formula & space group & theory & remark & highest zone-center phonon frequency [cm-1] \\
\hline
Li2PbSi & F-43m & vdW-DF-cx & without LO-TO splitting & 274 \\
ReFeRhGe & F-43m & DFT (PBEsol) & without LO-TO splitting & 185 \\
Fe4Pt3Mn & C2/m & PET-OMat-S (machine-learned potential) & without LO-TO splitting & 256 \\
CaRhC & P4_2/mmc & SevenNet-l3i5 (machine-learned potential) & doubtful: it relaxed to a cell whose proportions differ from the given one's by over 8%; without LO-TO splitting & 672 \\
ZnSiO3 & Cmcm & rigid-ion Morse (force field) & without LO-TO splitting & 939 \\
Ba2IrCuO6 & Fm-3m & DFT (PBEsol) & without LO-TO splitting & 637 \\
YCuGa & C2/m & DFT (PBEsol) & without LO-TO splitting & 221 \\
C10H2F2O2S2 & C2/c & rVV10 & without LO-TO splitting & 3164 \\
ZnTiH6 & Fm-3m & DFT (PBEsol) & without LO-TO splitting & 1820 \\
Hf4N2O5 & I4cm & DFT (PBEsol) & without LO-TO splitting & 773 \\
Ca2Pd2Ag & C2/c & MACE-MPA-0 (machine-learned potential) & without LO-TO splitting & 183 \\
ordered Cd0.5Hg0.5S0.25Se0.75 & P3m1 & Stillinger-Weber (force field) & without LO-TO splitting & 341 \\
LiBa2AgP2 & P-6m2 & DFT (r2SCAN) & without LO-TO splitting & 347 \\
PdZnIn4 & P4/mmm & PET-OMat-S (machine-learned potential) & without LO-TO splitting & 153 \\
LaYCu2O4 & P-3m1 & WC & without LO-TO splitting & 715 \\
MoMg6 & Fm-3m & DFT (PBEsol) & without LO-TO splitting & 363 \\
Y2NiZn & P4/mmm & SevenNet-l3i5 (machine-learned potential) & without LO-TO splitting & 158 \\
CuHgAlSe3 & Cm & SevenNet-l3i5 (machine-learned potential) & without LO-TO splitting & 347 \\
Fe3Ni4 & R3 & EAM (force field) & without LO-TO splitting & 282 \\
TiRuPt2Si5 & P3m1 & PET-OMat-S (machine-learned potential) & without LO-TO splitting & 328 \\
Ag2NiGeSe4 & Pmn2_1 & SevenNet-0 (machine-learned potential) & without LO-TO splitting & 228 \\
La4Sn3 & R-3 & PET-OMAD-S (machine-learned potential) & doubtful: it relaxed to a cell whose proportions differ from the given one's by over 8%; without LO-TO splitting & 123 \\
RuCo2Ni2 & C2/m & PET-OMat-S (machine-learned potential) & without LO-TO splitting & 258 \\
VMo2O8 & P-3m1 & MACE-MPA-0 (machine-learned potential) & doubtful: it relaxed to a cell whose proportions differ from the given one's by over 8%; without LO-TO splitting & 964 \\